| formula | case | method | remark | result |
|---|---|---|---|---|
| (0001) face of ruthenium with atomic oxygen adsorbed in one of every four hcp hollows (2×2 periodicity) | reaction Hf(NEtMe)4 → Hf(NEtMe)3* + NEtMe* (Hf(NEtMe)4 = tetrakis(ethylmethylamido)hafnium), surface cell area 1.01 nm² | r2SCAN+rVV10 | not checked against measurements | reaction energy from the separated reactants to the adsorbed products, with the surface annealed -3.16 eV |
| isomerization of the cyclic adsorbate cyclo[CCCH(O)CHCH]* to ring-opened CHCHCCCHO* on Mo(321) | - | r2SCAN+rVV10//rev-vdW-DF2 | not checked against measurements | surface reaction energy ΔE, each adsorbate in its own cell -0.44 eV |
| clean (111) facet of Cu | reaction [C6H5S]* + HfCp(NMe2)3 → NMe2* + [C6H5S]Hf(C5H5)(NMe2)2 (HfCp(NMe2)3 = (cyclopentadienyl)tris(dimethylamido)hafnium) at a full inhibitor layer of benzenethiol (bound by PhSH → C6H5S* + ½ H2; 5.4 per nm²), less one molecule per cell,, surface cell area 1.48 nm² | optB88-vdW//r2SCAN+rVV10 | not checked against measurements; a surface atom is drawn up, over an unknown barrier | reaction energy with the products still adsorbed, referenced to the separated reactants 1.00 eV |
| α-cristobalite SiO2(101) with 4.9 NH2 per nm² | reaction N-H* + MoCl5 → N-MoCl4* + HCl, 1.63 nm² cell | optB88-vdW//r2SCAN+rVV10 | not checked against measurements; the adsorbed by-product has given its proton to another atom; the slab has a lower form; the surface is metastable, as it has a lower form | reaction energy with the products still adsorbed, referenced to the separated reactants -1.31 eV; gaseous product desorption energy 0.83 eV |
| CCHCHCHCHC(a) → CCHCHCCHC(a) + H(a) on the Rh(111) facet | - | optB88-vdW//rev-vdW-DF2 | not checked against measurements | surface reaction energy ΔE, each adsorbate in its own cell 0.28 eV |
| amorphous HfO2 with 6.7 OH per nm² | reaction O-H* + Hf(NMe2)4 → O-Hf(NMe2)3* + HNMe2 (Hf(NMe2)4 = tetrakis(dimethylamido)hafnium) at a full inhibitor layer of methanethiol (bound by MeSH + OH* → CH3S* + H2O; 3.3 per nm²), 1.19 nm² cell | r2SCAN+rVV10 | not checked against measurements; one patch of a glass that a learned potential made | reaction energy with the products still adsorbed, referenced to the separated reactants -1.73 eV; reaction energy from the separated reactants to the separated products -1.14 eV |
| the reaction SiClF* → SiF* + Cl* on Si-terminated C54-TiSi2(111) | - | rev-vdW-DF2 | not checked against measurements | surface reaction energy ΔE, each adsorbate in its own cell 0.23 eV |
| CH2C(a) → CHC(a) + H(a) on the W(110) facet | - | optB88-vdW//rev-vdW-DF2 | not checked against measurements | surface reaction energy ΔE, each adsorbate in its own cell -1.05 eV |